MnIrGe2 [Pmmn] / r2SCAN + spin-orbit coupling / magnetocrystalline anisotropy energy per unit volume 8.68 MJ/m³ / magnetocrystalline anisotropy (MCA) 3.2 meV per magnetic atom / anisotropy field B_a 35 T / magnetic hardness parameter κ 5.22 / upper bound on (BH)_max 79 kJ/m³
Y2ScInS6 [R3], Mn on Sc's site, in the growth that favours it most / r2SCAN with HSE06 band edges / formation energy for E_F in the middle of the band gap 0.49 eV
triclinic (O2)FeF6 [P-1, No. 2] / r2SCAN+rVV10 / 3d orbital population per Fe atom (occupied states) 5.5 / centroid of the occupied Fe 3d PDOS (E_VBM = 0) -4.30 eV / 2p orbital population per O atom (occupied states) 3.3 / centroid of the occupied O 2p PDOS (E_VBM = 0) -6.64 eV / 2p orbital population per F atom (occupied states) 5.4 / centroid of the occupied F 2p PDOS (E_VBM = 0) -1.89 eV
CaIrSn2 [Cmcm] / DFT (r2SCAN) / magnitude of the Ir quadrupole coupling constant 152 MHz / highest-frequency Ir NQR line 83.2 MHz
orthorhombic hafnium oxide [Pca2_1, No. 29], Ta_Hf defect, under the most favorable growth conditions for the defect / r2SCAN with HSE06 band edges (remark: further charges may be stable) / formation energy for E_F in the middle of the band gap -0.76 eV
AuCr2HS4 [P-6m2] / r2SCAN + spin-orbit coupling / Cr orbital magnetic moment (spin quantization axis along c) -0.008 μ_B / m_orb(Cr) for M ∥ a -0.018 μ_B
tetragonal TiSn2O4 [P4_2/mbc, No. 135], Cl_O defect, 8h site at (0.1, 0.62, 0), under the most favorable growth conditions for the defect / r2SCAN with HSE06 band edges (remark: further charges may be stable) / formation energy at the VBM for charge state +1 0.13 eV
cubic V2CrMn [Fm-3m, No. 225] / DFT (r2SCAN) / modulus of elasticity in shear 60.1 GPa / elastic modulus (E) 154 GPa / Poisson coefficient 0.28 / A_U 1.3
orthorhombic thallium lead iodide [Cmcm, No. 63] / HSE06 + spin-orbit coupling / intrinsic Seebeck coefficient at 900 K -684 μV/K
tetragonal lutetium pyrosilicate [P4_32_12, No. 96] / DFT (r2SCAN) (remark: signs depend on the cell's orientation) / linear electrooptic coefficient r41 (electronic only) 0.00 pm/V
Ti3VFe2 [P4/mmm] / DFT (r2SCAN) / average volume per atom 14.1 Å³/atom
Pd8AuSe2 [Cm], 197Au Mössbauer spectrum / DFT (r2SCAN) / QS(Au) 1.14 mm/s / principal EFG component V_zz at the Au site 10.7 ×10²¹ V/m² / EFG asymmetry (Au) 0.21